With r2SCAN+rVV10, we obtain for the reaction Cl* + HfCp(NMe2)3 → NMe2* + Hf(C5H5)Cl(NMe2)2 (HfCp(NMe2)3 = (cyclopentadienyl)tris(dimethylamido)hafnium) on (-111) facet of monoclinic HfO2 bearing 2.3 terminal and 6.9 bridging chlorine atoms per square nanometer (surface cell area 1.31 nm²) (remark: includes the strain of a crowded layer) a N-Hf distance of the bond formed in the reaction, in the product geometry of 2.08 Å.